Computed values

fluorosilicate glass (SiOF) with 7% F (modelled as Si36F8O68), one NH3 molecule, at one cell's bottleneck, in a ring of 10 Si and 10 O atoms, centred 1.72 Å from the nearest atom of the undisturbed glass, closest contact N to Si 2.00 Å; r2SCAN on r2SCAN+rVV10 geometries (remark: not checked against measurements; the glass is a bond-switching model); ETS − E_gas for permeation (TS: highest point of the easiest path through the glass, gas: free-gas reference state) 0.46 eV; activation energy for diffusion, from the most stable site to the top of the easiest path through the glass 0.71 eV
GaF3(01-12) at its fivefold site, top Ga atom (originally bonded to 5 F) carrying 2 HCOO (the surface has 2 F fewer), periodic surface cell, 2.01 nm² in area; r2SCAN+rVV10 (remark: a state may be metastable); net Bader charge on the Ga atom 2.20 e; overall QTAIM (Bader) charge of the ligands -1.23 e; outward atomic displacement of Ga 0.22 Å; shortest bond distance from the Ga atom to the surface 1.89 Å; number of bonds anchoring the gallium atom to the surface that remain 4
electron-impact fragmentation of TiF(NH3) gas into the anion TiF⁻ and the cation NH3⁺; B2GP-PLYP-D3(BJ)//ωB97X-D3(BJ) (remark: not checked against measurements; a ground state's spin is unsure); thermochemical threshold Eth(0 K) 10.08 eV
low-density non-crystalline InGaZnO4 (mass density 4.75 g/cm³), O atom (bonded to 1 In, 1 Ga and 1 Zn; 2.95 Å from the defect) at an O vacancy holding two H (charge 0; as two H on metals; the missing O was bonded to 2 In, 1 Ga and 1 Zn; nearest metals In at 2.0 Å, Ga at 2.3 Å, In at 2.5 Å, Zn at 2.5 Å and Zn at 3.4 Å); r2SCAN (remark: such values missed their lab check; a learned potential made the glass); C_Q(¹⁷O) 5.00 MHz; asymmetry parameter of the nuclear quadrupole interaction 0.54
gas-phase reaction HfCp2Cl2 + SiH(OSiH3)3 → Hf(Si(OSiH3)3)Cp2Cl + HCl, second reactant: a molecular model of a hydride; surface modeled: silica; r2SCAN-D4//ωB97X-D3(BJ) (remark: not checked against measurements); activation enthalpy at 298 K relative to the separated reactants on the singlet surface 183.4 kJ/mol
SiCl3I* → SiCl3* + I* on the Si-terminated NiSi2(111) surface; harmonic transition-state theory on optB88-vdW//rev-vdW-DF2 (remark: the same calculation in rev-vdW-DF2 missed its lab check on barriers); 200 °C forward rate constant, log10(k/s⁻¹) 7.9; 300 °C forward rate constant, log10(k/s⁻¹) 8.7; 400 °C forward rate constant, log10(k/s⁻¹) 9.2; base-10 logarithm of the per-site reverse rate constant in s⁻¹ at 300 °C and unit coverages -2.1; log10 of the reaction probability per gas-surface collision at 300 °C -3.0
the gas-phase dissociation MoFCl5⁺ → MoFCl4⁺ + Cl; ωB97M-V//ωB97X-D3(BJ) (remark: not checked against measurements); dissociation energy at 0 K 0.44 eV
bare W(110) surface, C atom (in C2H5Al; bonded to 2 H, C and Al) of reacted AlEt3 (split into C2H5Al (on W) and 2 × C2H5 (on W)), surface concentration Γ = 0.88 nm⁻²; PBEsol ΔSCF on r2SCAN+rVV10 geometries (remark: not checked against measurements; other products may be lower; a charge-transfer final state, so the main line may lie higher); core-level C 1s binding-energy shift (relative to C bonded to 2 H, C and Al in gaseous AlEt3, after adding the adsorbate-free surface's work function) -0.74 eV
gas-phase dissociative electron attachment e⁻ + 4-FC6H4NH2 → C6H4F⁻ (SMILES Fc1cc[c]cc1) + NH2, parent molecule: 4-fluoroaniline; CCSD(T)//ωB97X-D3(BJ) (remark: not checked against measurements); thermochemical threshold Eth(0 K) 3.05 eV
Si0.5Ge0.5(100) (2×1) reconstruction with one H on each atom of the dimers, etch step (*Si)2(*SiH)GeH + HF(g) → (*Si)2GeHF + *SiH2 (HF breaking the Ge-Si dimer bond), reactant-state bonds at one Ge centre: r(Ge–H) = 1.54 Å, r(Ge–Si) = 2.40/2.41/2.44 Å, cell area = 1.22 nm²; r2SCAN+rVV10 (remark: one random arrangement of the alloy); equilibrium length of the newly formed Ge-F bond in the optimized product structure 1.76 Å; equilibrium length of the newly formed Si-H bond in the optimized product structure 1.48 Å
bare Cu(111) surface, C atom (bonded to 2 H, O and C) of intact adsorbed EtOH, surface concentration Γ = 1.14 nm⁻²; RPBE ΔSCF on r2SCAN+rVV10 geometries (remark: the hole is probably overscreened in this small cell); binding energy of the C 1s photoemission line (zero at the Fermi level, calibrated using one measured line) 286.59 eV
gas-phase reaction Ga(OEt)3 + H2S → Ga(OEt)2(SH) + EtOH; ωB97M(2)//PBE0-D3(BJ) (remark: not checked against measurements); ΔrH(298 K) -31.3 kJ/mol
the reaction Me-amd* → CH3NC(CH3)NCH2* + H* on Ni/Si-terminated NiSi(111), Me-amd: N,N'-dimethylacetamidinate; harmonic transition-state theory on RPBE//rev-vdW-DF2; 200 °C forward rate constant, log10(k/s⁻¹) -2.1; 300 °C forward rate constant, log10(k/s⁻¹) 0.5; 400 °C forward rate constant, log10(k/s⁻¹) 2.3; base-10 logarithm of the per-site reverse rate constant in s⁻¹ at 300 °C and unit coverages -0.4
the gas-phase dissociative electron attachment e⁻ + InH(NMe2) → InH⁻ + NMe2; ωB97M-V//ωB97X-D3(BJ) (remark: not checked against measurements); thermochemical threshold Eth(0 K) 0.79 eV
a single Ni adatom on Ru(0001), with a full layer of H in fcc hollows; RPBE (remark: the same calculation in r2SCAN+rVV10 missed its lab check on metal adatoms); ΔE_ads from the free atom (negative = exothermic) -2.833 eV
splitting of chemisorbed or physisorbed CHCHCHCHCCHCHCH into CHCHCHCHC* + CHCHCH* on aluminum-terminated θ-CuAl2(001); r2SCAN+rVV10//rev-vdW-DF2 (remark: the same calculation in rev-vdW-DF2 missed its lab check; the surface itself rearranges); forward activation barrier from the adsorbed reactant 1.46 eV